Calculated properties

[r2SCAN+U] FeRh2O6 (P-31m): volume = 10 Å^3/atom